DFT results

A surface O atom (bonded to 2 Ge; level with the surface's top heavy atom; one of 6 alike) of bare rutile GeO2(110) was studied in r²SCAN+rVV10, where its d(O–Ge) equals 1.79 Å.

The band of the antisymmetric C-H stretch of CH2 bonded to C and Si (mixed with the antisymmetric C-H stretch of CH2 bonded to two C; one mode per cell) at the reacting site after the step O-H* + Si(nPr)Cl3 → O-Si(nPr)Cl2* + HCl on α-cristobalite SiO2(101) with a single-silanol density of 4.9 nm⁻² (1.6 nm² cell) was studied in DFT-PBEsol (remark: the product may have lower forms), where its bond length averaged over the stretching bonds equals 1.107 Å.

O vacancy in a-InGaZnO4 (quench rate 3 K/ps) (Fermi level at the conduction band minimum, against ½O2) was studied in HISS (remark: a learned potential made the glass; not checked against measurements; some of its traps are shallow in r2SCAN, and may ionise in a larger cell), where its standard deviation of the formation energy over sites, charge state 0 equals 0.43 eV.

Within r²SCAN + transition-state theory, an O vacancy binding two H atoms in amorphous In-Ga-Zn-O (In:Ga:Zn = 2:1:1) (mean over sites) (remark: a learned potential made the glass; not checked against measurements) is found to have a log10 of the lowest-barrier hop rate per second, two H on metals → one H on metal + hydroxyl, charge 0, 100 °C of 1.9, a log10 of the lowest-barrier hop rate per second, two H on metals → one H on metal + hydroxyl, charge 0, 250 °C of 5.1 and a log10 of the lowest-barrier hop rate per second, two H on metals → one H on metal + hydroxyl, charge 0, 400 °C of 6.9.

the reaction Ti(CH3NCH2)(N(CH3)2)3* → Ti(N(CH3)2)3* + CH3NCH2* on Al-terminated Al3Ti(110) was studied in harmonic transition-state theory on optB88-vdW//rev-vdW-DF2 (remark: the same calculation in rev-vdW-DF2 missed its lab check on barriers; the barrier may be too low, as DFT didn't follow the whole path), where its base-10 logarithm of the forward reaction rate constant in s⁻¹ at 200 °C equals 5.6, its base-10 logarithm of the forward reaction rate constant in s⁻¹ at 300 °C equals 6.8, its base-10 logarithm of the forward reaction rate constant in s⁻¹ at 400 °C equals 7.6 and its log10 of the reverse rate constant in s⁻¹ at 300 °C, per site at unit coverages equals 1.3.

Within optB88-vdW//rev-vdW-DF2, RhH(CO)4(ads) on Rh(111) (remark: the same calculation in rev-vdW-DF2 missed its lab check on binding energies; a bond is so stretched that an adsorbate may be little more than its pieces; some starts fell apart, so it may be short-lived) is found to have an adsorption free energy in the harmonic approximation at 200 °C and 10 Pa of -2.24 eV, an adsorption free energy in the harmonic approximation at 300 °C and 10 Pa of -1.95 eV and an adsorption free energy in the harmonic approximation at 400 °C and 10 Pa of -1.66 eV.

The band of the bend of SiH bonded to three Si (2 modes per cell) at the reacting site after the step AsH3(g) → AsH2* + H* (at the two atoms of one dimer (bare Si and bare Si)) on clean Si(001)-2×1 (2.4 nm² cell) was studied in r²SCAN+rVV10 (remark: the product may have lower forms), where its harmonic wave number of the lowest-energy mode in the band equals 615 cm⁻¹ and its harmonic frequency ω of the band's highest-frequency mode equals 623 cm⁻¹.

Within DFT-HSE06, Cr on Si's site in 4H-SiC (P63mc) (4H polytype, charge -1, spin 3/2, on the quasi-cubic site of Si, about Cs symmetry, nucleus: Si with 4 C at 1.85 to 1.91 Å, 3.12 Å from the atom with the most spin, mean of 2 alike) (remark: the isotropic part lacks core polarization) is found to have a weakest principal silicon-29 hyperfine coupling of -9.11 MHz, a median-magnitude eigenvalue of A(²⁹Si) of -9.39 MHz and a ²⁹Si principal hyperfine coupling constant of largest magnitude of -11.4 MHz.

Within PBEsol + Boltzmann transport with electron-phonon scattering, Rh2P (Fm-3m) (remark: the same calculation in r2SCAN missed its lab check) is found to have a phonon-limited electrical resistivity at 295 K of 3.81 μΩ-cm and an electron mean free path λ at 295 K, from the ρλ product and the phonon-limited resistivity of 25.0 nm.

Pca2₁ ZrO2 with 3.12% Gd on cation sites and 1.56% F on anion sites (stress-free, one quasi-random Zr31GdO63F cell, uniform polarization reversal through the tetragonal structure) was studied in r²SCAN+rVV10 (remark: not checked against measurements), where its ferroelectric switching barrier equals 40.7 meV per formula unit, its total energy change on polarization reversal with the dopant configuration frozen equals 2.9 meV per formula unit and its spontaneous polarization Ps (half the switched charge along c) equals 51.7 μC/cm².

Within DFT-PBEsol, Si at the Σ9 symmetric tilt grain boundary with [1-10] tilt axis and (221) habit plane in fcc Cu (one solute atom per 0.77 nm²) (remark: the same calculation in r2SCAN missed its lab check) is found to have a solute binding energy at the most stable site relative to a substitutional site in bulk Cu, negative if bound of -0.23 eV.

Within RPBE//rev-vdW-DF2, the reaction 8/3 RuAl(s) + RuO4(g) → 4/3 Al2O3(s) + 11/3 Ru(s) (remark: this method missed its lab check, putting depositions too far uphill) is found to have a reaction energy (electronic) of -11.59 eV, a Gibbs free energy of reaction at 200 °C and 1 bar partial pressure of each gas of -10.28 eV, a Gibbs free energy of reaction at 300 °C and 1 bar partial pressure of each gas of -10.02 eV and a Gibbs free energy of reaction at 400 °C and 1 bar partial pressure of each gas of -9.76 eV.

Within DFT-r2SCAN, interstitial W (W_i) in cubic boron nitride (BN) (F-43m) (remark: the spin is unsure; a lower state may be missing) is found to have a W local moment for q = +1 (PAW sphere) of 0.54 μ_B.

Within r²SCAN-D4//PBE0-D3(BJ), the gas-phase reaction AsH2(NEt2) → AsH2 + NEt2 (remark: not checked against measurements) is found to have a DH_298 (bond dissociation enthalpy) of 192.6 kJ mol⁻¹.

SiGe (F-43m) with C on 3.7% of the Ge sites (8.7×10²⁰ cm⁻³) (ordered alloy, periodic array of neutral dopants, at the undoped r2SCAN lattice, no spin-orbit coupling) was studied in DFT-r2SCAN (remark: not checked against measurements), where its Ω_cell × rms electron–dopant matrix element Mkk′ for k and k′ 1.07 Å⁻¹ apart at 0.12 eV from the band edge equals 45 eV Å³.

the gas-phase dissociative ionization e⁻ + HfCl(NH2)3 → HfCl(NH2)2 + NH2⁺ + 2 e⁻ was studied in CCSD(T)//ωB97X-D3(BJ) (remark: not checked against measurements), where its 0 K thermochemical threshold energy equals 15.72 eV.

Within r²SCAN on r²SCAN+rVV10 geometries, a surface O atom (bonded to 2 Al, and to Al of the adsorbate; accepting an H bond from O; level with the adsorbate-free surface's top heavy atom; one of 2 alike) beside the adsorbed product of the step O-H* + O-AlMe(OiPr)* → (O)2Al(OiPr)* + CH4 (earlier: AlMe2(OiPr) monomer binds at O-H and loses Me as CH4) on hydroxylated α-Al2O3 (0001) facet with bridge-bonded OH at a surface concentration of 15.3/nm² (coverage 0.73 per nm²) (remark: the product may have lower forms) is found to have a ground-state q_Bader(O) of -1.65 e, a Bader charge on core-ionised O, counting the hole's positive charge of -0.93 e and a spread of initial-state O 1s binding-energy shifts over like sites (maximum minus minimum) of 0.06 eV.

Within DFT-HSE06, the intralayer S interstitial in freestanding monolayer 2H-WS2 under 2% biaxial tensile strain (remark: the carrier is lower when delocalised; the same atoms are lower as another defect; one charge is never the lowest in HSE06 (negative U); an unsure charge correction; such values missed their lab check) is found to have a (−1/−2) charge transition level above the VBM of 2.19 eV, a (−1/−2) charge transition level below the CBM of -0.32 eV and a vacuum-referenced (-1/-2) charge transition level of -3.83 eV.

A Si atom (in Cl5Si2; bonded to 3 Cl and Si) of reacted Si2Cl6 (split into Cl5Si2 (on Co) and Cl (on Co and Si)) on bare CoSi2(111), ending in a Si-Co-Si trilayer (coverage 0.91 per nm²) was studied in r²SCAN on r²SCAN+rVV10 geometries (remark: other products may be lower), where its ground-state q_Bader(Si) equals 2.00 e, its Bader charge on core-ionised Si, counting the hole's positive charge equals 1.37 e and its Bader electrons gained by the adsorbate upon core-hole creation (overestimates the charge transfer) equals 0.61.

orthorhombic rhodium silicide (Rh2Si) (Pnma) (r2SCAN structure, axes b < a < c) was studied in r²SCAN + Boltzmann transport with a constant mean free path (remark: this method missed its lab check; the bands' parts of the mean Hall coefficient nearly cancel, so unequal scattering could change even its sign), where its 1/(e·abs(mean RH)) at 295 K equals 3.61 ×10²² cm⁻³ and its Hall mobility per nm of mean free path at 295 K equals 1.24 cm²/Vs.

Within r²SCAN+rVV10, SiMe3(NMe2) adsorbed on bare Cu2O(111) (coverage 0.81 per nm², intact) (remark: the surface is metastable, as it has a lower form) is found to have a Bader net charge on the adsorbed molecule or its fragments of 0.12 e and an adsorption-induced vacuum level shift of -1.20 eV.

Within RPBE//rev-vdW-DF2, SiH3OC(CH3)(CHC(CH3)(O))/IrSi(011) (Si-terminated, cell axes b < a < c) (remark: the same calculation in rev-vdW-DF2 missed its lab check; a lower, chelated state may have been missed) is found to have an adsorbate binding energy (negative = attractive) of -0.04 eV and an E_f (vs. CH4(g), H2O(g), SiH4(g), H2(g)) of 6.16 eV.

the reaction SiCl2F2* → SiClF2* + Cl* on Si-terminated TaSi2(10-12) was studied in harmonic transition-state theory on rev-vdW-DF2 (remark: this method missed its lab check on barriers), where its base-10 logarithm of the forward reaction rate constant in s⁻¹ at 200 °C equals 5.4, its base-10 logarithm of the forward reaction rate constant in s⁻¹ at 300 °C equals 6.5, its base-10 logarithm of the forward reaction rate constant in s⁻¹ at 400 °C equals 7.4, its log10 of the reverse rate constant in s⁻¹ at 300 °C, per site at unit coverages equals -1.3 and its log10 of the reaction probability per gas-surface collision at 300 °C equals -7.0.

Within RPBE//rev-vdW-DF2, the surface dissociation step AlHBr2* + * → AlHBr* + Br* on Al/Sc-terminated Al3Sc(111) (remark: this method puts whole depositions too far uphill) is found to have a ΔEr (each adsorbed species calculated separately) of -0.36 eV.

Within DFT (LDA), rocksalt-structured Al0.75Sc0.25N with 2.08% of its cation sites taken by Ca and 2.08% by Zr (stress-free, one quasi-random Al34Sc12ZrCaN48 cell) (remark: the same calculation in r2SCAN+rVV10 missed its lab check) is found to have a relative energy with respect to the wurtzite phase of 62.6 meV per formula unit.

CH3NCH2_ads → CH2NCH2_ads + H_ads on silicon-terminated tetragonal WSi2(112) was studied in optB88-vdW//rev-vdW-DF2 (remark: not checked against measurements; the surface itself rearranges), where its ΔEr (each adsorbed species calculated separately) equals -0.48 eV.

Within ωB97M-V on a saddle from the learned potential OrbMol-v2, the gas-phase abstraction Pt(MeCp)(CH3)3 + Cl → Pt(MeCp)(CH2)(CH3)2 + HCl (remark: not checked against measurements; DFT didn't confirm this saddle) is found to have an E_elec(TS) − E_elec(separated reactants) on the doublet surface of -35.3 kJ mol⁻¹.

the aqueous-phase reaction of H2O with Ge(GeH3)2F-GeH3 (Ge cluster model) that breaks the Ge-Ge bond (3 further explicit waters, in pure water, direct path with no adduct) was studied in LC-ωPBE-D3(BJ)/SMD//B3LYP-D4 (remark: this method missed its lab check; a lower path may exist; ωB97M-V's barriers for Ge and SiGe are far above those from measured etch rates), where its Gibbs free energy barrier at 25 °C (largest rise from the reactants or any preceding minimum) equals 165.3 kJ mol⁻¹ and its log10 of the reaction rate per bond in 1/s from the Eyring equation for pure water at 25 °C equals -16.2.

Within RPBE ΔSCF on r²SCAN+rVV10 geometries, a C atom (in C13H17HfO; bonded to 3 C and Hf; one of 2 alike) of reacted Hf(MeCp)2Me(OMe) (split into C13H17HfO (on Ru) and CH3 (on Ru)) on bare Ru(0001) surface (coverage 0.63 per nm²) (remark: not checked against measurements; other products may be lower) is found to have a core-level C 1s binding-energy shift (relative to C bonded to 3 C and Hf in gaseous Hf(MeCp)2Me(OMe), after adding the adsorbate-free surface's work function) of -0.37 eV.

Within ωB97M-V//r²SCAN+rVV10, the reaction La(acac)2* + Cl* + Hacac(g) → La(acac)3* + HCl(g) at a top La atom (originally bonded to 8 Cl) on LaCl3(10-10) (1.96 nm² cell) (remark: not checked against measurements) is found to have a reaction energy of ligand uptake of 0.09 eV.

Within PBEsol on r²SCAN+rVV10 geometries, a PbTiO3(001) thin-film capacitor (polar tetragonal P4mm phase) with Ni-terminated NiAl(001) electrodes at zero bias (short circuit) (17 cation planes thick, ending in PbO, CsCl-type NiAl strained to fit the film, abrupt single-domain model) (remark: the same calculation in r2SCAN+rVV10 missed its lab check; a band edge may be pinned at the Fermi level; includes any change in the interface's bonding) is found to have a ΔΦB for electrons (P away from electrode − P toward electrode) of 0.63 eV.

HfCp(NMe2)3 adsorbed on amorphous HfO2 with 6.7 OH per nm² (coverage 0.84 per nm², intact) was studied in HSE06-D3//r²SCAN+rVV10 (remark: not checked against measurements; one small patch, and a learned potential made the glass; at best metastable, as a reacted form is lower in r2SCAN+rVV10; a bond of the surface opens), where its electronic adsorption energy ΔE_ads, exothermic negative equals -1.61 eV.